Q: What does the study of adsorption in the RPA (on RPBE's orbitals and structures) give for a (101)-oriented surface of Ir3Ge (I4/mcm)?
A: The RPA energy of atop CO relative to its most stable non-atop site is -0.50 eV.

Q: What does r²SCAN give for a (001)-oriented surface of ZrFe2Si2 (I4/mmm)?
A: The r²SCAN adsorption energy of F is -2.512 eV.

Q: What does HSE06 give for TlDySe2 (R-3m) (remark: 4f levels left out)?
A: The calculated bandgap energy is 1.8 eV.

Q: What does r²SCAN give for MgAg2In (Fm-3m)?
A: The magnetic moment per atom is 0.0 Bohr magnetons per atom.

Task: estimate the HSE06 result for Cs2SnSb2S6 (P-3).
Answer: calculated bandgap energy 1.9 eV

Task: estimate the r²SCAN result for YHf2B6 (P6/mmm) (face: (1 0 3)).
Answer: Wulff-shape surface energy Σγ_hkl A_hkl/ΣA_hkl 2.798 J/m^2, flatness of the equilibrium crystal shape 1.09, particle elongation (Gibbs–Wulff construction) 1, sphericity of the equilibrium crystal shape 0.95 and formation energy ΔEf for a 5 nm crystallite -0.704 eV/atom

Q: What does r2SCAN+rVV10 give for TlIn2GaTe4 (I222)?
A: The ρ_calc is 6.71 g/cm3, the energy above the convex hull of competing phases is 46 meV/atom and the energy of cohesion is 2.99 eV/atom.

Task: estimate the r²SCAN result for a (0001)-oriented surface of LaGdO2 (R-3m).
Answer: E_surf 1.1 J/m^2

Q: What does the study of adsorption in HSE06 (starting from r2SCAN's structures) give for the (001) surface of BaGeO3 (P212121)?
A: The HSE06 adsorption energy of OH is 2.20 eV.

Q: What does r²SCAN give for Pd5In2Al (Pbam)?
A: The compression modulus is 152 GPa.

Task: estimate the r²SCAN result for ordered CuGa0.5Al0.5S2 (I-4).
Answer: formation energy from the elements -0.8 eV/atom

Task: estimate the the study of a defect (r2SCAN, along one configuration coordinate) result for Cr on Si's site in CdZnSi2P4 (I-4).
Answer: full width at half-maximum (FWHM) of the defect-related PL band at 300 K 0.27 eV and defect Huang-Rhys factor S 7.6

Task: estimate the r2SCAN+rVV10 result for a (001)-oriented surface of PbTb5Te4 (I4/m).
Answer: E_surf 0.6 J/m^2

Task: estimate the HSE06 result for BaMgO2 (P3121).
Answer: magnetic moment per atom 0.0 Bohr magnetons per atom

Task: estimate the HSE06 result for Rb2Sn3Br8 (C2/m).
Answer: calculated Eg (direct) 3.38 eV

Task: estimate the r²SCAN result for a (01-12)-oriented surface of Sc3AgGa2 (P-3m1).
Answer: workfunction 3.4 eV

Q: What does r²SCAN give for interstitial S in ε-Cu3Sn (Pmmn) (remark: with the framework broken)?
A: The S–host binding energy for a single guest atom is -1.34 eV.

Task: estimate the DD-r2SCANH with spin-orbit coupling result for SrHf7O15 (P-1).
Answer: DD-r²SCANH Eg(min. direct) − Eg(fundamental) 0.00 eV

Task: estimate the r2SCAN+U+rVV10 result for Pb2Mn3O8 (C2/m).
Answer: shear modulus G 39 GPa and Young's modulus of elasticity 101 GPa

Task: estimate the r2SCAN+rVV10 result for ordered GeSe0.2S0.8 (P21/c).
Answer: shear modulus G 23 GPa and Young's modulus of elasticity 54 GPa

Q: What does r²SCAN give for SrRu2Ge2B (P4/mmm)?
A: The V/N is 17 Å^3/atom.

Task: estimate the r2SCAN+rVV10 result for Y2InAl2 (P4/mbm).
Answer: shear modulus G 48 GPa and Young's modulus of elasticity 117 GPa

Task: estimate the r²SCAN result for a (331)-oriented surface of Ir2ZnSi (Fm-3m).
Answer: workfunction 4.8 eV

Q: What does r2SCAN+rVV10 give for ScPtIn (P-62m)?
A: The V/N is 19 Å^3/atom.